Formula  Case  Method  Remark  Result
(001)-oriented monoclinic HfO2 on amorphous SiO2  added Hf atom (bonded to 6 O at 1.98 to 2.22 Å; 1.1 Å into the amorphous SiO2 from the interface) at interstitial Hf (charge 0; 1.1 Å into the amorphous SiO2 from the interface) in a stack  PBEsol ΔSCF on HSE06 geometries  atoms' shifts narrowly missed their lab check; one small model of the interface; includes a wider rearrangement of the stack; atoms move off their sites; the frozen core made Hf's shifts 21% too large in test molecules; includes this model's interface dipole  Hf 4f core-level shift (CLS) referenced to the mean binding energy within the m-HfO2 in the absence of the defect 0.11 eV; initial-state contribution to the Hf 4f core-level shift relative to the average line inside defect-free monoclinic HfO2 -0.11 eV; core-hole screening contribution to the Hf 4f binding energy shift, referenced to the average over interior sites of defect-free m-HfO2 0.22 eV
m-hafnium dioxide  Sn(Hf)–H(i), charge -1, atom: Hf with 7 O at 2.06 to 2.31 Å and 1 H at 2.08 Å, 2.1 Å from the defect  PBEsol ΔSCF on r2SCAN geometries  such values missed their lab check, which had only other elements; the frozen core may make Hf's shifts 10 to 20% too large  change in hafnium 4f binding energy from its perfect-crystal value -0.46 eV